First-principles data

Crystal & Space group & Case & Method & Remark & Result \\
\hline
reaction Ru(cod)(CO)3(g) + 2 H2(g) → Ru(s) + 4 C2H4(g) + 3 CO(g) & - & cod: 1,5-cyclooctadiene & ωB97M(2) with measured sublimation enthalpies & the same calculation in ωB97M-V missed its lab check & reaction enthalpy at 298 K 3.16 eV \\
W(110) (clean surface) & - & surface W atom (bonded to 10 W, and to C of the adsorbate; level with the adsorbate-free surface's top heavy atom; one of 2 alike) beside reacted HfCp2Me2 (split into C10H10Hf (on W) and 2 × CH3 (on W)), surface concentration Γ = 0.88 nm⁻² & r2SCAN ΔSCF on r2SCAN+rVV10 geometries & its lab check passed, but had no case like this; other products may be lower & core-level W 4f7/2 binding energy (from the Fermi level, calibrated to one measured line) 31.15 eV; core-level W 4f7/2 binding-energy shift (relative to the substrate's own line) -0.24 eV; initial-state part of the W 4f7/2 shift (relative to the substrate's own line) -0.12 eV; final-state (screening) part of the W 4f7/2 shift (relative to the substrate's own line) -0.12 eV \\
gaseous HCO & - & name: formyl radical & ωB97M-V without VV10//ωB97X-D3(BJ) & not checked against measurements & mean static electronic polarizability 2.59 Å³ \\
iridium (Ir) & #225 & substitutional antimony impurity & r2SCAN + defect scattering theory & - & residual resistivity in the dilute limit 4.25 μΩ cm per at.% \\
hydroxylated wz-ZnO(0001) with 5.6 OH per nm² in bridging positions & - & band of the O-H stretch of OH bonded to Mo and Zn (one mode per cell) at the reacting site after the step O-H* + MoO2Cl2 → O-MoO2Cl* + HCl, cell area 1.1 nm² & rev-vdW-DF2 & not checked against measurements; the slab has an unscreened polarization field; the product may have lower forms & infrared intensity (per cell, field normal to the surface) 0.2 km/mol \\
zirconia (ZrO₂) & #29 & aluminum-for-zirconium substitution & HSE06 & the host's gap may be too narrow; not checked against measurements & transition level above valence band (+1/-1) 1.38 eV; transition level below conduction band (+1/-1) 4.15 eV \\
bare Co(0001) & - & reaction CoCp2 → Co(C5H5)* + C5H5* (CoCp2 = bis(cyclopentadienyl)cobalt) at a full inhibitor layer of aniline (bound by aniline → C6H6N* + ½ H2; 2.0 per nm²), less one molecule per cell,, 1.47 nm² cell & rev-vdW-DF2//r2SCAN+rVV10 & not checked against measurements & reaction energy (from the separated reactants to the adsorbed products) -1.96 eV \\
a 3-atom Ta cluster on α-cristobalite SiO2(101) with 4.9 single silanols per nm² & - & unreacted with the surface & r2SCAN+rVV10 & this method missed its lab check; may include a change of the surface itself; a much lower form may have been missed; rests on an intact structure that is metastable against reacting with the surface; the heaped form may be barely stable, or a saddle & energy of the heaped or upright form less the flat-lying form 0.97 eV \\
silicon (Si) & - & substitutional fluorine impurity, charge-neutral, 1 unpaired spin, F relaxed off-center to an interstitial-like position next to a vacancy & HSE06 (partly with r2SCAN force constants) + T-matrix & not checked against measurements; leaves out scattering by the defect's spin or reorientation; rough, as its spin state depends on the k-points; rough, as an atom is too loosely held to be harmonic & resonant phonon-scattering frequency 2.1 THz \\
CH₂NH₂* → CHNH₂* + H* on the Sc/Si-terminated ScSi(010) surface (lattice constants c < a < b) & - & - & rev-vdW-DF2 & not checked against measurements & reaction energy (each species adsorbed separately) 0.68 eV \\
2H-tungsten diselenide & #194 & tin-for-tungsten substitution & G0W0 from r2SCAN + r2SCAN+rVV10 relaxation energies & not converged with the cell's size; not checked against measurements & transition level above valence band (-1/-2) 1.13 eV \\
an isolated pair of neutral Si and Hf atoms & - & lowest electronic state found, positive if the Hf end is positive & scalar-relativistic r2SCAN & - & dipole moment (2 Å apart) 2.78 D; dipole moment (2.2 Å apart) 3.29 D \\
gas-phase dissociation SbH2(OMe) → SbH(OMe) + H & - & - & CCSD(T)//ωB97X-D3(BJ) & not checked against measurements & bond dissociation energy at 0 K 2.75 eV \\
titanium disilicide (TiSi₂) & #63 & carbon-for-silicon substitution, Si (4c), 1NN: Si, 2.38 Å & LAK + defect scattering theory & not checked against measurements & residual resistivity in the dilute limit (averaged over directions) 5.75 μΩ cm per at.% \\
a-SiO₂ (1 OH : 6 Si) with a single K interstitial & - & charge +1 e, most stable site in each amorphous cell, cell-averaged & r2SCAN & this method missed its lab check; the glass is a bond-switching model & distance from K to its nearest atom 2.69 Å \\
LiF(100) & - & ligand transfer F* + AlCl(CH3)2 → CH3* + AlFCl(CH3), which hands CH3 to a top Li atom (originally bonded to 5 F), 1.18 nm² cell & transition-state theory on r2SCAN+rVV10 & this method missed its lab check on barriers; a higher saddle may lie on the way; a lower path may exist; the products lie above the transition state & log10 of the rate of crossing the barrier in s⁻¹ (from the gas at 1 Torr, per free site, 350 °C) -6.9; log10 of the rate constant of crossing the barrier in s⁻¹ (from the adsorbed state, 150 °C) -13.3; log10 of the rate constant of crossing the barrier in s⁻¹ (from the adsorbed state, 250 °C) -8.5; log10 of the rate constant of crossing the barrier in s⁻¹ (from the adsorbed state, 350 °C) -5.3 \\
amorphous InGaZnO_x (In/Ga/Zn molar ratio 1/3/6) & - & O atom (bonded to 1 Ga and 3 Zn; 3.54 Å from the defect) at an O vacancy holding one H (charge -1; as H on metal; the missing O was bonded to 1 In and 2 Zn; nearest metals Zn at 1.8 Å, In at 2.1 Å, Zn at 2.8 Å, Zn at 2.8 Å and Zn at 3.0 Å) & HSE06 on r2SCAN geometries & such values missed their lab check; a learned potential made the glass; it may ionize in a larger cell; metals trap two of the electrons, and in HSE06 such forms are almost never as stable as charge +1 & quadrupole coupling C_Q of ¹⁷O 2.54 MHz \\
*CH₃CCHCCH₂ → *CH₂CCHCCH₂ + *H on the Al/Sc-terminated Al₃Sc(111) facet & - & - & rev-vdW-DF2 & this method missed its lab check & activation barrier from the adsorbed reactant 0.86 eV \\
the aqueous cleavage of the Si-N bond of Si(NH2)(OH)2-N(SiH3)2 (a cluster model of silicon nitride) by acid hydrolysis with H3O⁺ & - & 3 further explicit waters, etchant at 1 mol/L, associative path & LC-ωPBE-D3(BJ)/SMD//B3LYP-D4 & this method missed its lab check & Gibbs energy of the fourth transition state relative to the separated reactants (Si-N breaks, 25 °C) 0.6 kJ/mol; Gibbs energy of the product complex relative to the separated reactants (25 °C) -22.4 kJ/mol \\
IGZO (InGaZnO₄) & #10 & platinum-for-gallium substitution, row-ordered Ga/Zn, q = +2, S = 1/2, approximately C1 symmetry & DD-PBE0 on HSE06 geometries & - & net spin on all the Ga atoms 0.02 electrons; net spin on all the In atoms 0.00 electrons; net spin on all the O atoms 0.52 electrons; net spin on all the Pt atoms 0.45 electrons; net spin on all the Zn atoms 0.01 electrons \\
the gas-phase reaction RhCp(chd) + H2 → RhH(chd) + CpH & - & chd: 1,3-cyclohexadiene & ωB97M(2)//PBE0-D3(BJ) & not checked against measurements & reaction enthalpy at 298 K 270.9 kJ/mol \\
solid Ni(C6H9O2)2 (C6H9O2 has SMILES CC(=O)C(C)=C(C)[O-]) & - & P-1 molecular crystal with 1 formula unit in the primitive unit cell & rev-vdW-DF2 & this method missed its lab check on differences between like compounds; a free molecule has an imaginary mode; this functional's sublimation energies depend on the pseudopotentials & static sublimation energy (no vibrations) 135.9 kJ/mol; sublimation enthalpy at 298 K 130.7 kJ/mol; energy to separate the crystal into unrelaxed molecules 139.0 kJ/mol; energy change of a free molecule on relaxing from its shape in the crystal -3.2 kJ/mol \\
bare Cu(111) & - & reaction HfCp(NMe2)3 → Hf(C5H5)(NMe2)2* + NMe2* (HfCp(NMe2)3 = (cyclopentadienyl)tris(dimethylamido)hafnium) at a full inhibitor layer of CF3COOH (bound by CF3COOH → C2O2F3* + ½ H2; 6.1 per nm²), less one molecule per cell,, 1.48 nm² cell, gas at 10 Pa & transition-state theory on optB88-vdW//r2SCAN+rVV10 & not checked against measurements; a surface atom is drawn up, over an unknown barrier; from a constrained structure, not a true saddle; the adsorbed precursor is ionized, so this holds only at about one per cell; the inhibitors move aside, over an unknown barrier; the product can fall back, so it assumes a further step that takes 1 s; with estimated vibrations & log10 of the net rate per site in s⁻¹, ignoring competing reactions (150 °C) -9.5; log10 of the net rate per site in s⁻¹, ignoring competing reactions (250 °C) -10.9; log10 of the net rate per site in s⁻¹, ignoring competing reactions (350 °C) -11.9 \\
gas-phase dissociation InCpCl2 → InCpCl + Cl & - & - & B2GP-PLYP-D3(BJ)//ωB97X-D3(BJ) & not checked against measurements & bond dissociation energy at 0 K 3.61 eV \\